Ni2RuIr [I-4m2] by r²SCAN → absorption cross section per unit volume of a small sphere in water from 400 to 700 nm 6.9 μm²/μm³, absorption cross section per unit volume of a small sphere in water from 700 to 1350 nm 2.0 μm²/μm³
Ta4Nb4Pt [I4/mmm] by r²SCAN → absorption cross section per unit volume of a small sphere in water from 400 to 700 nm 13 μm²/μm³, absorption cross section per unit volume of a small sphere in water from 700 to 1350 nm 3.5 μm²/μm³
Zr3Rh2AuAl3 [P-62m] by r²SCAN → absorption cross section per unit volume of a small sphere in water from 400 to 700 nm 13 μm²/μm³, absorption cross section per unit volume of a small sphere in water from 700 to 1350 nm 3.4 μm²/μm³
SrMgCuSn2 [I-4m2] by r²SCAN → absorption cross section per unit volume of a small sphere in water from 400 to 700 nm 14 μm²/μm³, absorption cross section per unit volume of a small sphere in water from 700 to 1350 nm 8.7 μm²/μm³
BaCu9Si4 [I4/mcm] by r²SCAN → absorption cross section per unit volume of a small sphere in water from 400 to 700 nm 14 μm²/μm³, absorption cross section per unit volume of a small sphere in water from 700 to 1350 nm 4.5 μm²/μm³
Cu7Ag [Cmmm] by r²SCAN → absorption cross section per unit volume of a small sphere in water from 400 to 700 nm 29 μm²/μm³, absorption cross section per unit volume of a small sphere in water from 700 to 1350 nm 1.1 μm²/μm³
Cu3GeSe2S2 [Fmm2] by r²SCAN → absorption cross section per unit volume of a small sphere in water from 400 to 700 nm 9.9 μm²/μm³, absorption cross section per unit volume of a small sphere in water from 700 to 1350 nm 14 μm²/μm³
Zr3RhPt2ZnIn2 [Amm2] by r²SCAN → absorption cross section per unit volume of a small sphere in water from 400 to 700 nm 11 μm²/μm³, absorption cross section per unit volume of a small sphere in water from 700 to 1350 nm 5.1 μm²/μm³
Fe2Co2Al [R-3m] by r²SCAN → absorption cross section per unit volume of a small sphere in water from 400 to 700 nm 16 μm²/μm³, absorption cross section per unit volume of a small sphere in water from 700 to 1350 nm 6.8 μm²/μm³
PdPt2Be3 [P-3m1] by r²SCAN → absorption cross section per unit volume of a small sphere in water from 400 to 700 nm 21 μm²/μm³, absorption cross section per unit volume of a small sphere in water from 700 to 1350 nm 5.8 μm²/μm³
Ta3C [R-3m] by r²SCAN → absorption cross section per unit volume of a small sphere in water from 400 to 700 nm 13 μm²/μm³, absorption cross section per unit volume of a small sphere in water from 700 to 1350 nm 5.2 μm²/μm³
Ca2YTe3 [Immm] by r2SCAN+rVV10 → absorption cross section per unit volume of a small sphere in water from 400 to 700 nm 3.6 μm²/μm³, absorption cross section per unit volume of a small sphere in water from 700 to 1350 nm 20 μm²/μm³
LiMgPd2In2 [P-3m1] by r²SCAN → absorption cross section per unit volume of a small sphere in water from 400 to 700 nm 23 μm²/μm³, absorption cross section per unit volume of a small sphere in water from 700 to 1350 nm 4.0 μm²/μm³
TaIrAl [I4mm] by r²SCAN → absorption cross section per unit volume of a small sphere in water from 400 to 700 nm 9.6 μm²/μm³, absorption cross section per unit volume of a small sphere in water from 700 to 1350 nm 6.0 μm²/μm³
NbCoRu2 [P4/mmm] by r²SCAN → absorption cross section per unit volume of a small sphere in water from 400 to 700 nm 7.5 μm²/μm³, absorption cross section per unit volume of a small sphere in water from 700 to 1350 nm 3.3 μm²/μm³
Hf4AuGaC2 [P-6m2] by r²SCAN → absorption cross section per unit volume of a small sphere in water from 400 to 700 nm 17 μm²/μm³, absorption cross section per unit volume of a small sphere in water from 700 to 1350 nm 6.4 μm²/μm³